Computed values

tetragonal RhCu8 [I4/mmm] by r²SCAN → volume per atom 11.7 A^3/atom
InAl3PAs3 [Pmm2], Zn substituting for In, 1 in 4 by vdW-DF-C09 → calculated maximum bandgap in the neighbourhood of the Fermi energy 1.172 eV, calculated occupied-unoccupied gap 0.000 eV
CaYSeS [R3m], neutral Se vacancy, 28-atom cell, from the pure elements by LDA (remark: doubtful: it includes the strain energy of another functional's geometry) → formation energy E_f 4.65 eV
rhombohedral Sr2PdZn(11-20) slab [R3m], film thickness 8.8 Å by HSE06 (remark: doubtful: it includes the strain energy of another functional's geometry) → specific surface energy 0.56 J/m^2